RPBE gives FeRu (Pm3̄m) (biaxially strained by +1% in the (001) plane) a density of states within about 0.4 eV of the Fermi level of 0.950 states/eV per atom and a largest spin moment on one atom of 2.590 μB.
LDA+U predicts that Ti₂N₂O (Cmc2₁) (-1% uniaxial strain parallel to [100]) (remark: doubtful) has a hole mass (harmonic mean over directions) of 1.933 m_e.